## A-type lanthanum(III) oxide, diffusion of interstitial cobalt, path: the lowest for long-range travel within one plane, charge +1
r²SCAN results
remark: the supercell may bias an open shell's anisotropy; not checked against measurements
lowest eigenvalue of the saddle-point elastic dipole tensor relative to the orientation-averaged ground state (positive for lattice expansion): 6.2 eV
middle principal value of the elastic dipole difference between the transition state and the orientational average of the ground state, positive for expansion: 8.7 eV
largest principal value of the saddle-point elastic dipole tensor relative to the orientationally averaged ground-state dipole tensor (positive for lattice expansion): 15.3 eV

## α-quartz germanium oxide (P3_121, No. 152), diffusion of interstitial calcium, path: the lowest for long-range travel along one line, charge +2
r²SCAN results
remark: not checked against measurements
lowest eigenvalue of the saddle-point elastic dipole tensor relative to the orientation-averaged ground state (positive for lattice expansion): -4.7 eV
middle principal value of the elastic dipole difference between the transition state and the orientational average of the ground state, positive for expansion: -0.5 eV
largest principal value of the saddle-point elastic dipole tensor relative to the orientationally averaged ground-state dipole tensor (positive for lattice expansion): 5.6 eV

## θ-tantalum mononitride, diffusion of interstitial helium, path: the lowest for long-range travel along one line
PBEsol results
remark: not checked against measurements
lowest eigenvalue of the saddle-point elastic dipole tensor relative to the orientation-averaged ground state (positive for lattice expansion): -4.1 eV
middle principal value of the elastic dipole difference between the transition state and the orientational average of the ground state, positive for expansion: 1.3 eV
largest principal value of the saddle-point elastic dipole tensor relative to the orientationally averaged ground-state dipole tensor (positive for lattice expansion): 1.3 eV

## sinoite (disilicon dinitride oxide), diffusion of interstitial platinum, path: the lowest for long-range travel along one line, charge 0
PBEsol results
remark: a rival form or path lies close; not checked against measurements
lowest eigenvalue of the saddle-point elastic dipole tensor relative to the orientation-averaged ground state (positive for lattice expansion): -0.9 eV
middle principal value of the elastic dipole difference between the transition state and the orientational average of the ground state, positive for expansion: 1.2 eV
largest principal value of the saddle-point elastic dipole tensor relative to the orientationally averaged ground-state dipole tensor (positive for lattice expansion): 3.3 eV